Computed values

| Crystal | Space group | Case | Theory | Result |
|---|---|---|---|---|
| Si2Ta3Zr | Fmm2 | - | AM05 | density of states within about 0.2 eV of the Fermi level 0.594 states/eV per atom |
| Mg2Y3 | P4/mmm | at 3 GPa | DFT-r2SCAN | reflectance at 589 nm 52.72 %; refractive index at 589 nm 2.904; extinction coefficient at 589 nm 3.054; extinction coefficient at 193 nm 1.670 |